DFT results

At the r2SCAN+rVV10 with HSE06 band edges + a hydrogenic model with r2SCAN's band mass level, Sb on the S site (SbS) in 3R-MoS2 (R3m, rhombohedral) (substitutional 3a site bonded to 3 Mo, mean bond length at the site 2.40 Å, chemical-potential limit that minimises the formation energy, μ_Sb − μ_Sb(elemental) = -0.04 eV, μ_S − μ_S(elemental) = -1.44 eV) (remark: not converged with the cell's size; not checked against measurements) shows a ΔEf(q = 0) with the Fermi energy at the VBM of 1.26 eV.
According to r2SCAN with HSE06 band edges + a polaron self-interaction correction, B on the Hf site (BHf) in ferroelectric orthorhombic HfO2 (at the chemical-potential limit giving the lowest formation energy, Δμ(B) = -4.83 eV, Δμ(Hf) = -9.15 eV (elemental references)) (remark: not checked against measurements) has a ΔEf(q = 0) with the Fermi energy at the VBM of 3.13 eV.
According to r2SCAN with HSE06 band edges, a Ru interstitial (Ru_i) in TiZrPb2O6 (R3m, rhombohedral) (dopant-favourable growth limit, μ_Ru − μ_Ru(elemental) = 0 eV) (remark: a lower state may be missing; an unsure finite-size correction; not checked against measurements) has a ΔEf(q = +5) with the Fermi energy at the VBM of -5.32 eV.
At the r2SCAN with HSE06 band edges + a polaron self-interaction correction level, Na on the Ca site (NaCa) in fluorite CaF2 (at the chemical-potential limit giving the lowest formation energy, Δμ(Na) = -4.82 eV, Δμ(Ca) = -10.54 eV (elemental references)) (remark: not checked against measurements) shows a ΔEf(q = 0) with the Fermi energy at the VBM of 0.60 eV.
At the r2SCAN+rVV10 with HSE06 band edges + a hydrogenic model with r2SCAN's band mass level, In on the Sn site (InSn) in α-SnO (at the chemical-potential limit giving the lowest formation energy, Δμ(In) = -0.38 eV, Δμ(Sn) = 0 eV (elemental references)) (remark: an unsure finite-size correction; not checked against measurements) shows a ΔEf(q = 0) with the Fermi energy at the VBM of 0.58 eV.
At the r2SCAN with HSE06 band edges level, Hf on C's site in 3C-SiC (F-43m) (in the growth that favours it most, with chemical potentials relative to the elements of -1.65 eV for Hf and -0.52 eV for C) (remark: not converged with the cell's size; not checked against measurements) shows a ΔEf(q = +2) with the Fermi energy at the VBM of 7.06 eV, a ΔEf(q = +1) with the Fermi energy at the VBM of 8.71 eV, a ΔEf(q = 0) with the Fermi energy at the VBM of 10.53 eV and a formation energy with the Fermi level at midgap of 9.28 eV.
At the r2SCAN+rVV10 with HSE06 band edges level, Se on the S site (SeS) in 2H-WS2 (at the chemical-potential limit giving the lowest formation energy, Δμ(Se) = -0.92 eV, Δμ(S) = -1.37 eV (elemental references)) (remark: not checked against measurements) shows a ΔEf(q = 0) with the Fermi energy at the VBM of 0.02 eV and a formation energy with the Fermi level at midgap of 0.02 eV.
According to r2SCAN with HSE06 band edges, Pd on the Al site (PdAl) in AlAs (at the chemical-potential limit giving the lowest formation energy, Δμ(Pd) = -0.75 eV, Δμ(Al) = -1.11 eV (elemental references)) (remark: not checked against measurements) has a ΔEf(q = +1) with the Fermi energy at the VBM of 1.82 eV, a ΔEf(q = 0) with the Fermi energy at the VBM of 2.43 eV, a ΔEf(q = -1) with the Fermi energy at the VBM of 3.38 eV, a ΔEf(q = -2) with the Fermi energy at the VBM of 5.20 eV and a formation energy with the Fermi level at midgap of 2.33 eV.
According to HSE06, a N interstitial (N_i) in ZrHfO4 (Cmmm, orthorhombic) (μi = μi(pure element) for every species) (remark: a lower state may be missing; not checked against measurements) has a ΔEf(q = -1) with the Fermi energy at the VBM of 6.84 eV and a ΔEf(q = -3) with the Fermi energy at the VBM of 13.77 eV.
According to r2SCAN with HSE06 band edges, Er on the Si site (ErSi) in sinoite (Si2ON2) (at the chemical-potential limit giving the lowest formation energy, Δμ(Er) = -4.05 eV, Δμ(Si) = -1.6 eV (elemental references)) (remark: not converged with the cell's size; an unsure finite-size correction; the guest's 4f shell is frozen; not checked against measurements) has a ΔEf(q = +3) with the Fermi energy at the VBM of 4.31 eV.
According to r2SCAN+rVV10 with HSE06 band edges, a H interstitial (H_i) in CdI2-type HfS2 (dopant-favourable growth limit, μ_H − μ_H(elemental) = -0.71 eV) (remark: not checked against measurements) has a ΔEf(q = +1) with the Fermi energy at the VBM of 0.05 eV, a ΔEf(q = -1) with the Fermi energy at the VBM of 3.25 eV and a formation energy with the Fermi level at midgap of 0.98 eV.
At the r2SCAN with HSE06 band edges level, Br on N's site in wurtzite AlN (P63mc) (in the growth that favours it most, with chemical potentials relative to the elements of -1.67 eV for Br and -3.26 eV for N) (remark: not converged with the cell's size; not checked against measurements) shows a ΔEf(q = +2) with the Fermi energy at the VBM of -1.86 eV and a formation energy with the Fermi level at midgap of 3.74 eV.
According to r2SCAN with HSE06 band edges + a hydrogenic model with r2SCAN's band mass, interstitial Cl in wurtzite InN (P63mc) (with chemical potentials relative to the elements of -1.95 eV for Cl) (remark: an unsure finite-size correction; a lower state may be missing; not checked against measurements) has a ΔEf(q = 0) with the Fermi energy at the VBM of 4.57 eV.
At the r2SCAN with HSE06 band edges level, a Ni interstitial (Ni_i) in cubic diamond (C) (dopant-favourable growth limit, μ_Ni − μ_Ni(elemental) = 0 eV) (remark: a lower state may be missing; an unsure finite-size correction; not checked against measurements) shows a ΔEf(q = +2) with the Fermi energy at the VBM of 13.73 eV.
According to r2SCAN with HSE06 band edges, a Zn interstitial (Zn_i) in GaAs (dopant-favourable growth limit, μ_Zn − μ_Zn(elemental) = 0 eV) (remark: a lower state may be missing; the defect may not keep this charge in a larger cell; not checked against measurements) has a ΔEf(q = -1) with the Fermi energy at the VBM of 5.19 eV.
According to r2SCAN with HSE06 band edges, a P interstitial (P_i) in WO3 (P21/c, monoclinic) (dopant-favourable growth limit, μ_P − μ_P(elemental) = -2.79 eV) (remark: a lower state may be missing; an unsure finite-size correction; not checked against measurements) has a ΔEf(q = +5) with the Fermi energy at the VBM of -10.63 eV and a formation energy with the Fermi level at midgap of -2.86 eV.
According to r2SCAN with HSE06 band edges + a hydrogenic model with r2SCAN's band mass, an Al interstitial (Al_i) in tetragonal TiBaO3 (P4mm, tetragonal) (dopant-favourable growth limit, μ_Al − μ_Al(elemental) = -0.64 eV) (remark: the perfect host is probably unstable at 0 K; a lower state may be missing; not checked against measurements) has a ΔEf(q = +2) with the Fermi energy at the VBM of -3.09 eV, a ΔEf(q = +1) with the Fermi energy at the VBM of 0.22 eV and a ΔEf(q = 0) with the Fermi energy at the VBM of 3.52 eV.
At the r2SCAN with HSE06 band edges level, P on the Zr site (PZr) in monoclinic ZrO2 (P21/c, monoclinic) (at the chemical-potential limit giving the lowest formation energy, Δμ(P) = 0 eV, Δμ(Zr) = -4.18 eV (elemental references)) (remark: not checked against measurements) shows a ΔEf(q = +1) with the Fermi energy at the VBM of -0.47 eV, a ΔEf(q = 0) with the Fermi energy at the VBM of 3.17 eV, a ΔEf(q = -1) with the Fermi energy at the VBM of 5.96 eV and a formation energy with the Fermi level at midgap of 2.13 eV.
According to r2SCAN with HSE06 band edges, Co on the Ti site (CoTi) in cubic perovskite TiSrO3 (at the chemical-potential limit giving the lowest formation energy, Δμ(Co) = -1.92 eV, Δμ(Ti) = -8.87 eV (elemental references)) (remark: not checked against measurements) has a ΔEf(q = +2) with the Fermi energy at the VBM of -0.90 eV, a ΔEf(q = +1) with the Fermi energy at the VBM of -0.25 eV, a ΔEf(q = 0) with the Fermi energy at the VBM of 0.66 eV, a ΔEf(q = -1) with the Fermi energy at the VBM of 1.84 eV, a ΔEf(q = -2) with the Fermi energy at the VBM of 4.11 eV and a formation energy with the Fermi level at midgap of 0.17 eV.
At the r2SCAN+rVV10 with HSE06 band edges level, a B interstitial (B_i) in InAs (dopant-favourable growth limit, μ_B − μ_B(elemental) = -0.12 eV) (remark: a lower state may be missing; not checked against measurements) shows a ΔEf(q = +3) with the Fermi energy at the VBM of 3.13 eV, a ΔEf(q = +2) with the Fermi energy at the VBM of 3.36 eV, a ΔEf(q = +1) with the Fermi energy at the VBM of 3.23 eV and a formation energy with the Fermi level at midgap of 3.44 eV.
According to r2SCAN with HSE06 band edges, Ag on the Al site (AgAl) in Al3InP4 (P-43m, cubic) (alloy with ordered site occupancies, growth conditions best suited to forming the defect, μ_Ag − μ_Ag(elemental) = 0 eV, μ_Al − μ_Al(elemental) = -1.42 eV) (remark: the defect may not keep this charge in a larger cell; not checked against measurements) has a ΔEf(q = +2) with the Fermi energy at the VBM of 2.33 eV.
At the r2SCAN with HSE06 band edges level, a Co interstitial (Co_i) in FeSi-type RuSi (dopant-favourable growth limit, μ_Co − μ_Co(elemental) = 0 eV) (remark: an unsure finite-size correction; a lower state may be missing; the defect may not keep this charge in a larger cell; not checked against measurements) shows a ΔEf(q = +3) with the Fermi energy at the VBM of 3.12 eV, a ΔEf(q = +2) with the Fermi energy at the VBM of 2.90 eV, a ΔEf(q = -2) with the Fermi energy at the VBM of 4.70 eV and a ΔEf(q = -3) with the Fermi energy at the VBM of 5.45 eV.
At the r2SCAN with HSE06 band edges level, a Na interstitial (Na_i) in β-Ga2O3 (dopant-favourable growth limit, μ_Na − μ_Na(elemental) = -1.34 eV) (remark: a lower state may be missing; not checked against measurements) shows a ΔEf(q = +1) with the Fermi energy at the VBM of -0.54 eV and a formation energy with the Fermi level at midgap of 1.56 eV.
According to r2SCAN with HSE06 band edges, B on the Si site (BSi) in beta-Si3N4 (P63/m, hexagonal) (at the chemical-potential limit giving the lowest formation energy, Δμ(B) = -1.72 eV, Δμ(Si) = -1.6 eV (elemental references)) (remark: the defect may not keep this charge in a larger cell; not checked against measurements) has a ΔEf(q = +1) with the Fermi energy at the VBM of 3.53 eV.